Simulation summary

An In-on-Hf substitution paired with an Al-on-Hf substitution in baddeleyite-type hafnium oxide (charge -2, atom: In with 7 O at 2.11 to 2.54 Å, part of the defect) was studied in DFT-r2SCAN, where its net Bader charge on In in the ground state equals 1.99 e.
A vacant P site paired with a Sn-on-In substitution in indium phosphide (charge +2, atom: In with 3 P at 2.50 to 2.51 Å, 2.9 Å from the defect) was studied in DFT-r2SCAN, where its net Bader charge on In in the ground state equals 0.76 e and its shift in the QTAIM atomic charge of In from its value in the defect-free crystal equals -0.06 e.
Within DFT-r2SCAN, a Li-on-Ga substitution paired with an In-on-Ga substitution in beta-gallium oxide (C2/m) (charge -2, on the Ga site with 6 O at 1.94 to 2.07 Å, atom: In with 6 O at 2.10 to 2.22 Å, part of the defect) is found to have a net Bader charge on In in the ground state of 1.97 e.
An additional atom of indium in cubic niobium carbide (Fm-3m) (on a C site, having kicked out the C atom) was studied in DFT-r2SCAN, where its Bader charge on In equals -0.16 e, its local magnetic moment on In equals 0 μB, its trace of the relaxation volume tensor equals 25.1 Å^3, its shortest In-C interatomic distance equals 2.16 Å and its shortest In-Nb interatomic distance equals 2.51 Å.